DFT results

- MgNbN$_{2}$ (magnesium niobium nitride) [P6$_{3}$/mmc], (10-14)-oriented surface: DFT-r2SCAN surface energy 2.2 J/m²
- Cd$_{3}$Te$_{2}$Se [Cc]: r2SCAN+rVV10 density 5.74 g/cm³, energy above competing phases 7 meV/atom, cohesive energy 2.53 eV/atom
- GeAs2Te4 [R-3m], no spin: r2SCAN+D4 density 6.19 g/cm³ [measured: GeAs2Te4 (trigonal, R-3m): density 6.26 g/cm³ (X-ray density)]
- ordered Hg$_{0.2}$Cd$_{0.8}$O [I4/m]: DFT-r2SCAN density 9.12 g/cm³, energy above competing phases 46 meV/atom, cohesive energy 2.94 eV/atom, states at Fermi level 0.07 per eV per atom
- Ba-Cu-Ga compound BaCu$_{2}$Ga$_{3}$ [Cmcm], (100)-oriented surface: DFT-r2SCAN adsorption energy of whole NH3 in r2SCAN -0.59 eV
- TlNbB$_{2}$O$_{6}$ [Pna2$_{1}$]: DFT-HSE06 calculated band gap 4.8 eV
- PrCrGe$_{3}$ (praseodymium chromium germanide) [P6$_{3}$/mmc]: DFT-r2SCAN energy of formation -0.4 eV per atom
- CuGeAs$_{2}$ [I-42d], (001)-oriented surface: RPBE adsorption energy of whole O2 in RPBE -0.78 eV